At the rev-vdW-DF2 level, an isolated sheet of CoSO (space group P3m1) (1-layer slab) (remark: doubtful) shows a density of electronic states g(E) within roughly 0.2 eV on either side of the Fermi level of 0.955 states/eV per atom.
According to SCAN, the (10-10) surface of HfTi2N3 (space group P-3m1) (7.9 Å film) (remark: doubtful: the average over energy may be far from the value at the Fermi level itself, and can even change the other way) has a density of electronic states g(E) within roughly 0.2 eV on either side of the Fermi level of 0.404 states/eV per atom.
At the PBEsol level, the (001) surface of CoNiGeSi (space group P2₁) (13.6 Å slab) shows a density of electronic states g(E) within roughly 0.2 eV on either side of the Fermi level of 0.476 states/eV per atom.
At the PBEsol level, the (001) surface of β-La (15.4 Å slab) shows a density of electronic states g(E) within roughly 0.2 eV on either side of the Fermi level of 1.556 states/eV per atom.
At the LDA level, the (110) surface of Ac (space group Fm-3m) (11.7 Å film) (remark: doubtful) shows a density of electronic states g(E) within roughly 0.2 eV on either side of the Fermi level of 1.772 states/eV per atom.
At the PBE level, the (11-20) surface of B82-Zr2Al (space group P63/mmc) (4.9 Å film) shows a density of electronic states g(E) within roughly 0.2 eV on either side of the Fermi level of 1.581 states/eV per atom.
At the PBE level, the (112̄0) surface of CoPtCu (space group P3m1) (6.6 Å slab) shows a density of electronic states g(E) within roughly 0.2 eV on either side of the Fermi level of 1.038 states/eV per atom, a spin polarization near the Fermi level of -55.71 % and a maximum local spin moment of 1.922 Bohr magnetons.
According to r²SCAN, the (100) surface of AuGa (space group Pnma) (12.4 Å slab) has a density of electronic states g(E) within roughly 0.2 eV on either side of the Fermi level of 0.302 states/eV per atom.